DFT results

With ωB97X-D3(BJ), we obtain for gaseous InMe2(OSiH3)⁺ (doublet, cation of: dimethyl(siloxo)indium) a Hirshfeld charge of the indium atom of 0.89 e, a least positive Hirshfeld charge on one methyl ligand of 0.06 e, a Hirshfeld charge per methyl ligand (most positive value) of 0.24 e, a Hirshfeld charge on the siloxo ligand of -0.19 e, a Hirshfeld ρs(In) of 0.12 and a lowest Hirshfeld ligand spin population ρs(CH3) of 0.09.
With r²SCAN, we obtain for grain-boundary Mo in fcc Ir, S11 (113)[1-10] symmetric tilt boundary (1 solute atom per 0.86 nm²) (remark: this method missed its lab check) an energy change on moving the solute from a substitutional site in bulk Ir to the most stable segregation site of -0.04 eV.
Calculations on the complex formed by W substituting for Hf and interstitial H (W(Hf)–H(i)) in monoclinic HfO2 (lowest formation energy configuration for each q) with DD-r2SCAN (remark: not checked against measurements) yield a defect relaxation volume in charge state +1 at EF = E_VBM of -1.9 Å^3 and a relaxation volume at charge +1, Fermi level at the bottom of the conduction band of -0.7 Å^3.
With DD-PBE0, we obtain for substitutional F on the O site in amorphous In-Ga-O (In:Ga = 1:1) (O site, originally CN = 4 with r(O–Ga) = 1.98, 2.04 Å and r(O–In) = 2.16, 2.54 Å, EC − EF = 0, w.r.t. ½F2 and ½O2) (remark: a learned potential made the glass; not checked against measurements; one site in one model) an energy of formation for charge state +1 of -0.38 eV and an energy of formation for charge state -1 of 0.49 eV.
With rev-vdW-DF2, we obtain for adsorbed H2 on Rh(211) (cyclopentadienyl precoverage 2.2 nm⁻²) (surface cell area 1.78 nm²) (remark: the layer rearranges into a higher form than its reference, and a lower one may exist; it may split as it lands) a nearest surface Rh distance from adsorbate H of 1.70 Å and a H–H bond length in the adsorbate of 0.92 Å.
Calculations on bis(cyclopentadienyl)dihydridomolybdenum adsorbed on a full inhibitor layer of bis(dimethylamino)dimethylsilane (bound by SiMe2(NMe2)2 → SiC6H17N2* + ½ H2; 2.0 per nm²), less one molecule per cell, on clean Mo(110) (1.54 nm² supercell) with transition-state theory on optB88-vdW//r2SCAN+rVV10 (remark: not checked against measurements; with estimated vibrations) yield a kB T² d ln k_des/dT for molecular desorption at 250 °C of 2.25 eV, a common logarithm of k_des in s⁻¹ for the molecularly adsorbed species leaving intact at 150 °C of -8.4, a common logarithm of k_des in s⁻¹ for the molecularly adsorbed species leaving intact at 250 °C of -3.2 and a common logarithm of k_des in s⁻¹ for the molecularly adsorbed species leaving intact at 350 °C of 0.3.
With rev-vdW-DF2, we obtain for the elementary step AlClF2* + * → AlClF* + F* on Al3Ti(110) with Al termination (remark: this method missed its lab check) a forward barrier Ea,fwd, referenced to the adsorbed reactant of 0.65 eV and an apparent activation barrier, referenced to the gas-phase reactant of -1.54 eV.
With HSE, we obtain for B substituting for Ba (B(Ba)) in rhombohedral TiBaO3 a closest boron–oxygen distance, charge state +1 of 1.38 Å, an off-centre displacement of the B atom at charge +1 of 1.75 Å, a closest boron–oxygen distance, charge state 0 of 1.38 Å and an off-centre displacement of the B atom at charge 0 of 1.74 Å.